Calculated properties

Crystal & Symmetry & System & Method & Remark & Result \\
\hline
RbKCdO2 & I4mm & - & DFT (PBEsol) & - & elastic-constant Debye temperature T$_{D}$ 212.3 K \\
tetragonal ZrAlSe & P4/nmm & - & HSE06 hybrid DFT & without LO-TO splitting & ω$_{max}$(Γ) 384 cm⁻¹ \\
rhombohedral BaSrF$_{2}$ & R$\bar{3}$m & +3% biaxial strain in the (0001) plane, other dimensions held & BLYP & without LO-TO splitting & ω$_{max}$(Γ) 261 cm⁻¹ \\
rhombohedral NaCuAl$_{2}$O$_{4}$ & R$\bar{3}$m & 1 + 1 superlattice & WC & - & optical reflectance for 589 nm light 13.37 %; 589 nm refractive index 2.152; imaginary refractive index (589 nm) 0.034; 193 nm refractive index 1.925; imaginary refractive index (193 nm) 0.428 \\
orthorhombic TaWNb$_{2}$C$_{4}$ & Pmm2 & - & DFT (PBEsol) & without LO-TO splitting & ω$_{max}$(Γ) 713 cm⁻¹ \\
rhombohedral K$_{2}$TlAsCl$_{6}$ & R3 & +1.6% biaxial strain in the (11-20) plane & HSE06 hybrid DFT & doubtful: the cells may differ in a second way, such as a distortion that only some of them made, so their differences needn't come from the stated change & calculated electronic band gap 3.22 eV \\
FeC2 & Pnnm & on the lattice of FeN2 & v2-sregTM & - & calculated electronic band gap 0.00 eV \\
tetragonal Cu$_{2}$InGaSe$_{4}$ & I$\bar{4}$2m & - & optB88-vdW & - & ΔH$_{f}$ -0.44 eV per atom \\
orthorhombic BN & Fmm2 & at 1 GPa & r²SCAN+rVV10 & - & distance from nitrogen to the furthest atom in its first coordination sphere 1.443 Å; relative volume change -2.328 % \\
NbV2RuN4 & P3m1 & - & r2SCAN meta-GGA & - & average volume per atom 9.5 A^3/atom \\
tetragonal CuReO$_{4}$ & I$\bar{4}$ & - & mBEEF & - & average volume per atom 22.8 A^3/atom \\
orthorhombic Ta$_{2}$FeCoNi$_{4}$ & Cmmm & - & r2SCAN meta-GGA & without LO-TO splitting & ω$_{max}$(Γ) 273 cm⁻¹ \\
trigonal KMgAsCl$_{6}$ & P312 & - & PBEsol+D3 & - & average electron effective mass 1.17 m_e \\
tetragonal Ir$_{2}$PdZn$_{4}$ & I4/mmm & - & r2SCAN meta-GGA & - & cell length a 5.955 Å; lattice constant c 5.923 Å; mass per unit volume 11.89 g/cc; average nearest-neighbor distance ⟨d$_{NN}$⟩ 2.574 Å \\
tetragonal ZrNBr & P4/nmm & on the lattice of ThNBr & r2SCAN meta-GGA & doubtful: it relaxed to a cell whose proportions differ from the given one's by over 8% & calculated min. direct gap 1.475 eV \\
Mg2Si2P3Sb & C2 & - & r2SCAN meta-GGA & - & mass per unit volume 2.903 g/cc; average nearest-neighbor distance ⟨d$_{NN}$⟩ 2.363 Å; cell length a 11.93 Å; cell parameter along the b axis 5.837 Å; lattice constant c 5.950 Å; angle between the a and c axes of the conventional cell 118.1 deg \\
InGa4As5 & I-4m2 & - & r2SCAN meta-GGA & - & average volume per atom 23.8 A^3/atom \\
orthorhombic SrPtH$_{4}$ & Immm & - & HSE06 hybrid DFT & - & calculated min. direct gap 2.930 eV \\
BaInZn2Ge & Imm2 & - & r2SCAN meta-GGA & - & average volume per atom 23.5 A^3/atom \\
Au4PdIn & C2/m & - & r²SCAN+SOC & - & DOS near E$_{F}$ (about ±0.2 eV) 0.311 states/eV per atom \\
trigonal Sn$_{4}$Pb$_{2}$SeTe$_{5}$ & P3m1 & - & r2SCAN meta-GGA & doubtful & hole effective mass (harmonic mean over directions) 0.062 m_e \\
TiPdB & P-3m1 & - & MACE-MPA-0 (machine-learned potential) & - & ΔH$_{f}$ -0.68 eV per atom \\
trigonal ZrPt$_{2}$SSe$_{5}$ & P3m1 & - & rVV10 & - & average volume per atom 22.7 A^3/atom \\
PtZrF6 & R-3 & - & DFT (PBEsol) & - & DOS near E$_{F}$ (about ±0.2 eV) 0.881 states/eV per atom \\